Simulation summary

dissociative splitting of N2(ads) to 2 N(ads) over Al-terminated Ni2Al3 (10-11)
functional: harmonic transition-state theory on RPBE//rev-vdW-DF2
log10 kf(200 °C) in s⁻¹: 1.8
log10 kf(300 °C) in s⁻¹: 3.8
log10 kf(400 °C) in s⁻¹: 5.2
log₁₀(k_−1/s⁻¹), reverse step, per site with θ = 1 for each reacting adsorbate, T = 300 °C: -22.1
log10 of the reaction probability per gas-surface collision at 300 °C: -9.7

the reaction H2* → 2 H* on Ru(10-15) precovered with 1.8 dmbd per nm², 1.69 nm² cell, dmbd: 2,3-dimethylbutadiene
functional: harmonic transition-state theory on optB88-vdW//rev-vdW-DF2
remark: the same calculation in rev-vdW-DF2 missed its lab check on clean surfaces' barriers; an adsorbed state may be short-lived; it may split as it lands; no saddle was found on the path
log10 kf(200 °C) in s⁻¹: 13.0
log10 kf(300 °C) in s⁻¹: 13.1
log10 kf(400 °C) in s⁻¹: 13.1

the reaction Ir(cod)(Cp)* → Ir(cyclo[CCH2CH2CHCHCH2CH2CH])(Cp)* + H* on Ir(100), cod: 1,5-cyclooctadiene
functional: harmonic transition-state theory on rev-vdW-DF2
remark: this method missed its lab check on barriers
log10 kf(200 °C) in s⁻¹: 5.7
log10 kf(300 °C) in s⁻¹: 7.0
log10 kf(400 °C) in s⁻¹: 7.9
log10 of the reaction probability per gas-surface collision at 300 °C: 0.0

bond scission CH3CH2OH* → CH2CH2OH* + H* on Mo(110) bearing 1.1 coadsorbed toluene per nm², 1.75 nm² cell
functional: harmonic transition-state theory on optB88-vdW//rev-vdW-DF2
remark: the same calculation in rev-vdW-DF2 missed its lab check on clean surfaces' barriers
log10 kf(200 °C) in s⁻¹: 4.9
log10 kf(300 °C) in s⁻¹: 6.2
log10 kf(400 °C) in s⁻¹: 7.0
log₁₀(k_−1/s⁻¹), reverse step, per site with θ = 1 for each reacting adsorbate, T = 300 °C: 1.9

reaction Co(CH3C(CH2)CH3)(tmeda)Cl* → Co(tmeda)Cl* + CH3C(CH2)CH3* on Al/Co-terminated CoAl(110), tmeda: tetramethylethylenediamine
functional: harmonic transition-state theory on RPBE//rev-vdW-DF2
remark: a bond is so stretched that an adsorbate may be little more than its pieces
log10 kf(200 °C) in s⁻¹: 11.9
log10 kf(300 °C) in s⁻¹: 12.5
log10 kf(400 °C) in s⁻¹: 12.9

AlH(CH3)2* dissociation to Al(CH3)2* and H* on the Al/Ni-terminated NiAl(110) surface at a preadsorbed CH3 coverage of 7.5 nm⁻², 0.94 nm² cell
functional: harmonic transition-state theory on RPBE//rev-vdW-DF2
remark: the layer rearranges into a lower form than its reference; an adsorbed state may be short-lived; the layer has a lower arrangement that the search missed; counts from the reactant's rearranged layer; the top may be too high, as its layer is in a higher form than the reactant's; the reactant is unbound in this method, so this means little
log10 kf(200 °C) in s⁻¹: 10.4
log10 kf(300 °C) in s⁻¹: 10.9
log10 kf(400 °C) in s⁻¹: 11.2

loss of one H atom from adsorbed CH2CCH(CH2)O to the Rh(100) surface, leaving CH2CH(O)CCH* and H*
functional: harmonic transition-state theory on optB88-vdW//rev-vdW-DF2
remark: the same calculation in rev-vdW-DF2 missed its lab check on barriers
log10 kf(200 °C) in s⁻¹: 10.6
log10 kf(300 °C) in s⁻¹: 11.1
log10 kf(400 °C) in s⁻¹: 11.4
log₁₀(k_−1/s⁻¹), reverse step, per site with θ = 1 for each reacting adsorbate, T = 300 °C: 6.9

the reaction MoBr4* + Si* → MoBr3* + SiBr* on Si-terminated hexagonal MoSi2(10-11)
functional: harmonic transition-state theory on r2SCAN+rVV10//rev-vdW-DF2
remark: the same calculation in rev-vdW-DF2 missed its lab check on barriers; the surface itself rearranges; a much lower path may exist; further bonds break past the saddle
log10 of the forward reaction rate per site in s⁻¹ at unit coverages and 200 °C: -6.2
log10 of the forward reaction rate per site in s⁻¹ at unit coverages and 300 °C: -2.8
log10 of the forward reaction rate per site in s⁻¹ at unit coverages and 400 °C: -0.5
log₁₀(k_−1/s⁻¹), reverse step, per site with θ = 1 for each reacting adsorbate, T = 300 °C: -5.1